DFT results

Formula & Case & Theory & Remark & Result \\
\hline
the aqueous cleavage of the Si-O bond of Si(SiH3)3-OH (a cluster model of silicon) by H3PO4 & 3 further explicit waters, etchant at 1 mol/L, direct path with no adduct & r2SCAN-D4/SMD//B3LYP-D4 & this method missed its lab check & Gibbs energy of the reactant complex relative to the separated reactants (25 °C) 14.7 kJ/mol; Gibbs energy of the transition state relative to the separated reactants (Si-O forms, Si-O breaks and H transfer, 25 °C) 60.3 kJ/mol; Gibbs energy of the product complex relative to the separated reactants (25 °C) 2.9 kJ/mol \\
aqueous cleavage of the Si-O bond of Si(OSi(OH)3)2(OH)-OSi(OH)3 (a cluster model of SiO2) by water & extra explicit H2O: 3, medium: pure water, mechanism: associative & LC-ωPBE-D3(BJ)/SMD//B3LYP-D4 & this method missed its lab check & Gibbs energy of the reactant complex relative to the separated reactants (25 °C) 0.5 kJ/mol; Gibbs energy of the intermediate relative to the separated reactants (adduct, 25 °C) 70.7 kJ/mol; Gibbs energy of the second transition state relative to the separated reactants (Si-O breaks and H transfer, 25 °C) 81.4 kJ/mol; Gibbs energy of the product complex relative to the separated reactants (25 °C) 24.3 kJ/mol \\
In–P bond cleavage in InCl$_2$(H$_2$O)-PH$_2$ (a cluster model of InP) by HBr in aqueous solution & reactants plus 3 explicit H2O, preformed etchant complex conc. 1 M, incoming group attaches to the metal first & ωB97M-V/C-PCM//B3LYP-D4 & this method missed its lab check; includes the metal's uptake of water; the metal may hold too few waters & Gibbs energy of the reactant complex relative to the separated reactants (25 °C) 13.9 kJ/mol; Gibbs energy of the first transition state relative to the separated reactants (In-Br forms, 25 °C) 17.9 kJ/mol; Gibbs energy of the first intermediate relative to the separated reactants (with the bond whole and a new group other than water on the metal, 25 °C) -14.7 kJ/mol; Gibbs energy of the second transition state relative to the separated reactants (H transfer, 25 °C) 27.9 kJ/mol; Gibbs energy of the second intermediate relative to the separated reactants (with the bond whole and a new group other than water on the metal, 25 °C) -43.5 kJ/mol; Gibbs energy of the third transition state relative to the separated reactants (In-P breaks, 25 °C) -31.0 kJ/mol \\
aqueous cleavage of the Si-H bond of Si(OSiH3)3-H (a cluster model of silicon's native oxide) by water (helped by ethylenediamine) & associative attack at 1 molar etchant, with 3 more water molecules included explicitly & PBE0-D3(BJ)/SMD//B3LYP-D4 & this method missed its lab check & Gibbs energy of the reactant complex relative to the separated reactants (25 °C) 28.9 kJ/mol; Gibbs energy of the first transition state relative to the separated reactants (Si-O forms and H transfer, 25 °C) 51.4 kJ/mol; Gibbs energy of the intermediate relative to the separated reactants (adduct, 25 °C) 30.1 kJ/mol; Gibbs energy of the second transition state relative to the separated reactants (Si-H breaks and 2 H transfers, 25 °C) 57.9 kJ/mol; Gibbs energy of the product complex relative to the separated reactants (25 °C) -71.7 kJ/mol \\
aqueous cleavage of the Si-O bond of SiF2-O in the ring SiF2O(SiH2O)4 (a cluster model of SiO2) by HF with H3O⁺ & 3 extra explicit H2O, [preassociated etchant] = 1 M, associative mechanism & ωB97M-V/SMD//B3LYP-D4 & this method missed its lab check & Gibbs energy of the reactant complex relative to the separated reactants (25 °C) 36.5 kJ/mol; Gibbs energy of the first transition state relative to the separated reactants (Si-F forms and H transfer, 25 °C) 53.5 kJ/mol; Gibbs energy of the first intermediate relative to the separated reactants (adduct, 25 °C) 34.9 kJ/mol; Gibbs energy of the second intermediate relative to the separated reactants (adduct, 25 °C) 47.0 kJ/mol; Gibbs energy of the product complex relative to the separated reactants (25 °C) 28.7 kJ/mol \\
Si–O bond cleavage in Si(OSiH$_3$)(OH)$_2$-OSiH$_3$ (a cluster model of SiO$_2$) by HF in aqueous solution & associative attack at 1 molar etchant, with 3 more water molecules included explicitly & DLPNO-CCSD(T)/CBS//B3LYP-D4 plus ωB97M-V/SMD solvation & this method missed its lab check & Gibbs energy of the reactant complex relative to the separated reactants (25 °C) 26.2 kJ/mol; Gibbs energy of the first transition state relative to the separated reactants (Si-F forms and 2 H transfers, 25 °C) 67.6 kJ/mol; Gibbs energy of the first intermediate relative to the separated reactants (adduct, 25 °C) 51.8 kJ/mol; Gibbs energy of the second intermediate relative to the separated reactants (adduct, 25 °C) 47.7 kJ/mol; Gibbs energy of the third transition state relative to the separated reactants (Si-O breaks, 25 °C) 48.3 kJ/mol; Gibbs energy of the product complex relative to the separated reactants (25 °C) 13.8 kJ/mol \\
hydrolysis of the Si–O bond in the SiO$_2$ cluster model SiF$_3$-OSiF$_3$ by H2O in aqueous solution & extra explicit H2O: 3, medium: pure water, mechanism: associative & ωB97M-V/SMD//B3LYP-D4 & this method missed its lab check & Gibbs energy of the reactant complex relative to the separated reactants (25 °C) 15.2 kJ/mol; Gibbs energy of the first transition state relative to the separated reactants (Si-O forms, 25 °C) 18.7 kJ/mol; Gibbs energy of the first intermediate relative to the separated reactants (adduct, 25 °C) -7.4 kJ/mol; Gibbs energy of the second intermediate relative to the separated reactants (adduct, 25 °C) -7.3 kJ/mol; Gibbs energy of the third transition state relative to the separated reactants (Si-O breaks and H transfer, 25 °C) 14.3 kJ/mol; Gibbs energy of the product complex relative to the separated reactants (25 °C) 0.4 kJ/mol \\
the aqueous cleavage of the Si-H bond of Si(OH)-H on an edge of a ten-atom cage cut from silicon and capped with H, as on a (100) face (a cluster model of silicon) by HF & 3 further explicit waters, etchant at 1 mol/L, associative path & ωB97M-V/C-PCM//B3LYP-D4 & this method missed its lab check & Gibbs energy of the reactant complex relative to the separated reactants (25 °C) 22.0 kJ/mol; Gibbs energy of the first transition state relative to the separated reactants (Si-F forms and 2 H transfers, 25 °C) 66.9 kJ/mol; Gibbs energy of the intermediate relative to the separated reactants (adduct, 25 °C) 66.6 kJ/mol; Gibbs energy of the second transition state relative to the separated reactants (Si-H breaks and H transfer, 25 °C) 72.4 kJ/mol; Gibbs energy of the product complex relative to the separated reactants (25 °C) -70.7 kJ/mol \\
aqueous cleavage of the Si-N bond of Si(NH2)2-NH in the ring Si(NH2)2NH(SiH2NH)2 (a cluster model of silicon nitride) by water & extra explicit H2O: 3, medium: pure water, mechanism: associative & ωB97M-V/SMD//B3LYP-D4 & this method missed its lab check & Gibbs energy of the reactant complex relative to the separated reactants (25 °C) 14.5 kJ/mol; Gibbs energy of the first transition state relative to the separated reactants (Si-O forms, 25 °C) 78.9 kJ/mol; Gibbs energy of the first intermediate relative to the separated reactants (adduct, 25 °C) 2.4 kJ/mol; Gibbs energy of the second transition state relative to the separated reactants (H transfer, 25 °C) 37.8 kJ/mol; Gibbs energy of the second intermediate relative to the separated reactants (adduct, 25 °C) 35.9 kJ/mol; Gibbs energy of the product complex relative to the separated reactants (25 °C) -40.2 kJ/mol \\
aqueous YF$_2$(H$_2$O)-OY(OH)$_2$(H$_2$O) + HF$_2$⁻ reaction (Y–O cleavage, Y$_2$O$_3$ cluster model) & 3 additional explicit waters, etchant concentration 1 mol/L, via initial coordination of the entering group to the metal & r2SCAN-D4/SMD//B3LYP-D4 & this method missed its lab check; includes the metal's uptake of water; the metal may hold too few waters; forms with a further bridge, which can be much lower, were left out & Gibbs energy of the reactant complex relative to the separated reactants (25 °C) -95.2 kJ/mol; Gibbs energy of the first transition state relative to the separated reactants (Y-F forms, 25 °C) -70.8 kJ/mol; Gibbs energy of the first intermediate relative to the separated reactants (with the bond whole and a new group other than water on the metal, 25 °C) -127.7 kJ/mol; Gibbs energy of the second transition state relative to the separated reactants (Y-F forms, 25 °C) -94.2 kJ/mol; Gibbs energy of the second intermediate relative to the separated reactants (with the bond whole and a new group other than water on the metal, 25 °C) -138.7 kJ/mol; Gibbs energy of the product complex relative to the separated reactants (25 °C) -102.9 kJ/mol \\
H$_3$PO$_4$-assisted water attack on BF$_2$–OSi(OH)$_3$ with B–O bond rupture in the aqueous phase (molecular model of borosilicate glass) & associative attack at 1 molar etchant, with 3 more water molecules included explicitly & LC-ωPBE-D3(BJ)/SMD//B3LYP-D4 & this method missed its lab check & Gibbs energy of the reactant complex relative to the separated reactants (25 °C) 16.7 kJ/mol; Gibbs energy of the first intermediate relative to the separated reactants (adduct, 25 °C) -21.6 kJ/mol; Gibbs energy of the second intermediate relative to the separated reactants (adduct, 25 °C) -8.4 kJ/mol; Gibbs energy of the third transition state relative to the separated reactants (B-O breaks, 25 °C) 18.2 kJ/mol; Gibbs energy of the product complex relative to the separated reactants (25 °C) -24.0 kJ/mol \\
the aqueous cleavage of the B-N bond of B(OH)2-NHBH2 (a cluster model of boron nitride) by water (helped by H3PO4) & 3 further explicit waters, etchant at 1 mol/L, associative path & ωB97M-V/C-PCM//B3LYP-D4 & this method missed its lab check & Gibbs energy of the reactant complex relative to the separated reactants (25 °C) 23.3 kJ/mol; Gibbs energy of the first transition state relative to the separated reactants (B-O forms, 25 °C) 74.6 kJ/mol; Gibbs energy of the first intermediate relative to the separated reactants (adduct, 25 °C) 82.3 kJ/mol; Gibbs energy of the second transition state relative to the separated reactants (2 H transfers, 25 °C) 88.2 kJ/mol; Gibbs energy of the second intermediate relative to the separated reactants (adduct, 25 °C) 62.0 kJ/mol; Gibbs energy of the product complex relative to the separated reactants (25 °C) -9.1 kJ/mol \\